Within r²SCAN ΔSCF on r²SCAN+rVV10 geometries, a C atom (bonded to 2 H and O, and to O of the surface) of intact adsorbed HCHO on clean α-Al$_2$O$_3$(0001) slab (adsorbed at a surface density of 0.73 × 10¹⁴ per cm²) (remark: not checked against measurements) is found to have a core-level C 1s binding-energy shift (relative to C bonded to 2 H and O in gaseous HCHO) of -2.33 eV, an initial-state part of the C 1s shift (relative to C bonded to 2 H and O in gaseous HCHO) of -0.34 eV and a final-state (screening) part of the C 1s shift (relative to C bonded to 2 H and O in gaseous HCHO) of -1.99 eV.

Within HSE06 ΔSCF on r²SCAN geometries, N on O's site next to Ti on Hf's site in monoclinic HfO2 (space group P21/c) (charge -1, on the O site with 4 Hf at 2.14 to 2.25 Å, atom: Ti with 1 N at 1.94 Å and 6 O at 1.96 to 2.35 Å, part of the defect) (remark: such values missed their lab check, which had only other elements) is found to have a core-level Ti 2p binding-energy shift (relative to Ti on Hf's site at charge 0) of -1.05 eV.

A surface Al atom (bonded to 6 Al, and to C of the adsorbate; 0.6 Å above the adsorbate-free surface's top heavy atom) beside the adsorbed product of the step GaMe3 → GaMe2* + Me* on bare (111)-oriented aluminum surface (adsorbed at a surface density of 0.91 × 10¹⁴ per cm²) was studied in RPBE ΔSCF on r²SCAN+rVV10 geometries (remark: its lab check passed, but had no case like this; the product may have lower forms), where its core-level Al 2p3/2 binding energy (from the Fermi level, calibrated to one measured line) equals 72.61 eV and its core-level Al 2p3/2 binding-energy shift (relative to the substrate's own line) equals -0.04 eV.

Within B3LYP-D4/C-PCM, the reaction of H$_3$PO$_4$ with SiH$_2$(GeH$_3$)–OH (model compound for SiGe) that cleaves the Si–O linkage in aqueous solution (adduct-free direct pathway, 1 M etchant, 3 added explicit waters) (remark: this method missed its lab check) is found to have a Gibbs energy rise at 25 °C (between the two points that set ωB97M-V's barrier) of 64.9 kJ/mol.

an interstitially incorporated O$_2$ molecule in amorphous indium-gallium oxide (In:Ga molar ratio of 1:5) (void-adjacent site where it sits as triplet O$_2$ in charge state 0, neither O bonded to a metal, E$_F$ at the CBM, relative to O$_2$ gas) was studied in r2SCAN (remark: a learned potential made the glass; not checked against measurements, and a related check on crystals missed; without dispersion; one site in one model), where its formation energy (charge 0) equals 0.31 eV, its formation energy (charge -1) equals 0.03 eV and its formation energy (charge -2) equals -0.83 eV.

Interstitial B in BN (space group F-43m) (charge -1, Cs but nearly C2v symmetry, local vibrational mode: the highest of 3, mainly a stretch of N-B) was studied in r2SCAN, where its isotope shift of the harmonic wavenumber (¹⁰B in place of ¹¹B at the defect's B) equals 43.2 cm-1 and its isotope shift of the harmonic wavenumber (¹⁵N in place of ¹⁴N at an N 1.32 Å from the defect's B) equals -25.6 cm-1.

The etch step (*O)2SiF2 + HF(g) + HF(g) → (*O)SiF3 + *OH + HF(g) (HF breaking the Si-O back bond, with a second HF as the proton's relay; once the site has reacted with 1 HF) on α-quartz SiO2(10-10) with 7.6 vicinal silanols per nm² (1.31 nm² cell) was studied in HSE06-D3(BJ)//r²SCAN+rVV10 with a CCSD(T) cluster correction (remark: not checked against measurements; a better way to the gas may need less), where its desorption energy of the gaseous product equals 0.23 eV.

Within HISS, C on Ga's site with added H near the interface of Al2O3 on GaN(0001) (1.3 Å into the GaN from interface 1, the Ga face, (0001), of GaN against Al2O3) (remark: one site in one model; a metastable level in HSE06; the passivant doesn't stay bonded at the defect; includes a wider rearrangement of the stack; the same calculation in HSE06 missed its lab check) is found to have a transition level above valence band of GaN (-1/-2) of 3.56 eV.

Within r²SCAN+rVV10, the band of the rock of NH2 bonded to Si (the higher in wavenumber of 2 such; 3 modes per cell) at the reacting site after the step N-H* + HfI4 → N-HfI3* + HI on β-phase Si$_3$N$_4$ (0001) surface with areal densities of 6.0 NH$_2$/nm² and 6.0 NH/nm² (supercell cross-section 1.5 nm²) (remark: the product may have lower forms) is found to have a share of the named motion in the band of 58 %.

the reaction Al(CH3CH(CH2)CH3)3* → Al(CH3CH(CH2)CH3)2* + CH3CH(CH2)CH3* on Al-terminated θ-CuAl2(001) precovered with 7.1 Cl per nm² (cell cross-section 1.83 nm^2) was studied in RPBE//rev-vdW-DF2 (remark: the surface itself rearranges; it may split as it lands; the layer rearranges into a higher form than its reference, and a lower one may exist; the reactant is unbound in this method, so this means little), where its activation barrier from the adsorbed reactant equals 2.06 eV.

An O atom (of a hydroxyl; neighbours Ga at 1.87 Å (which has 5 O), Ga at 1.94 Å (5 O); H at 0.994 Å; 0.99 Å from the defect) at interstitial H (charge +1; as a hydroxyl; nearest metals Ga at 2.4 Å, Ga at 2.4 Å, Ga at 2.6 Å, Zn at 2.7 Å and Zn at 3.1 Å) in amorphous Ga-Zn-O with Ga:Zn = 5:1 was studied in HSE06 ΔSCF on r²SCAN geometries (remark: a learned potential made the glass; without the cell's charged background, about 0.2 eV higher per unit of positive charge), where its core-level O 1s binding-energy shift (relative to its element's mean in the defect-free film) equals 1.11 eV.

Within harmonic transition-state theory on rev-vdW-DF2, the reaction HCHO* → HCO* + H* on Ru(0001) precovered with 9.8 CO per nm² (1.02 nm² cell) (remark: this method missed its lab check on clean surfaces' barriers; any barrier to entering the layer is left out) is found to have a log10 of the reaction probability per collision from the gas (300 °C, if the layer doesn't block it) of 0.0.

Within rev-vdW-DF2, an antiparallel bilayer of MgBr$_2$ on HfSe$_2$ with AbC CbA stacking (site letters run upward, cations lowercase and anions uppercase, layers constrained to equal in-plane lattice constants) (remark: not checked against measurements; sensitive to the choice of valence shells) is found to have an energy relative to AbC AcB stacking of 61.12 meV per unit cell and an interlayer spacing between the facing atomic planes of 3.754 Å.

Within ωB97X-D3(BJ), gaseous Y(NH2)(NMe2)2⁻ (doublet, anion of: amidobis(dimethylamido)yttrium) is found to have a zero-point energy of 5.000 eV.

A defect pair of a P substitutional on N and the F interstitial in alpha-GaN (charge +3, C1 symmetry, local vibrational mode: the 2nd highest of 5, in a phonon gap) was studied in r2SCAN (remark: the structure may be metastable in r2SCAN), where its share of the mode's kinetic energy (on an N 1.78 Å from the defect's P) equals 0.44, its share of the mode's kinetic energy (on an N 1.71 Å from the defect's P) equals 0.29, its share of the mode's kinetic energy (on the defect's P) equals 0.06 and its share of the mode's kinetic energy (on the defect's F) equals 0.05.

A Zn atom (bonded to 4 O at 1.94 to 2.02 Å) in amorphous InGaZnO_x (In/Ga/Zn molar ratio 3/1/1) (melt-quench model no. 5, without defects) was studied in HSE06 on r²SCAN geometries (remark: such values missed their lab check; a learned potential made the glass), where its quadrupole coupling C_Q of ⁶⁷Zn equals 24.3 MHz.